DFT results

Q: What does HSE06 on r2SCAN+rVV10 geometries give for o-Hf0.5Zr0.5O2 (Pca2₁, polar) with 3.12% of O sites vacant and uncompensated ((001) epitaxial film, biaxial strain of -2%, alloy modelled by one Hf16Zr16O62 SQS, spatially uniform switching via a tetragonal structure)?
A: The calculated energy band gap (at the transition state) is 2.01 eV.

Q: What does DD-PBE0 on r2SCAN+rVV10 geometries give for TiO2 (anatase, 12 f.u.) with Ti partially replaced by 4 Zn and 8 Sb (lowest-energy arrangement identified, zero stress, space group Cm (No. 8)) (remark: not checked against measurements)?
A: The calculated energy band gap is 2.83 eV.

Q: What does HSE06 on r2SCAN+rVV10 geometries give for rutile TiO2 with 1 Be for Ti and 1 W for Ti in 16 formula units (lowest arrangement found, stress-free, space group P1) (remark: not checked against measurements; the rutile cell is partly reconstructed; the rutile cell can't hold a distortion that may lower it)?
A: The calculated energy band gap is 3.54 eV.

Q: What does HSE06 on r2SCAN+rVV10 geometries give for a bilayer of H-WSeTe (Se-W-Te from the bottom) in AbA BcB stacking (bottom-up stacking notation, uppercase anions) (remark: not checked against measurements)?
A: The calculated energy band gap is 1.17 eV.

Task: estimate the HSE06 on r2SCAN+rVV10 geometries result for wurtzite GaN with Mg on 16.7% of the cation sites and Ta on 8.33% of the cation sites (stress-free, one quasi-random Ga36Mg8Ta4N48 cell) (remark: this method missed its lab check).
Answer: calculated energy band gap (counting any defect levels) 3.03 eV

Task: estimate the r²SCAN result for Pca2₁ Hf0.5Zr0.5O2 with 3.12% Mg on cation sites, compensated by vacancies on 1.56% of O sites ((001) layer biaxially strained by +1%, one Zr16Hf15MgO63 quasirandom cell, no configurational averaging) (remark: not checked against measurements).
Answer: calculated energy band gap (counting any defect levels) 4.14 eV

Q: What does r²SCAN give for layered hexagonal (held flat) Al0.75Sc0.25N with Si on 6.25% of the cation sites and compensating vacancies on 2.08% of the cation sites (clamped to the wurtzite phase's (0001) plane at -2% biaxial strain, one quasi-random Al32Sc12Si3N48 cell) (remark: the same calculation in HSE06 missed its lab check)?
A: The calculated energy band gap (counting any defect levels) is 2.42 eV.

Task: estimate the DD-PBE0 on r2SCAN+rVV10 geometries result for Na/Nb co-doped CaTiO3 perovskite (2 Na replacing Ca and 2 Nb replacing Ti per 8 f.u.) (P1, one SQS, σij = 0) (remark: not checked against measurements).
Answer: calculated energy band gap 3.94 eV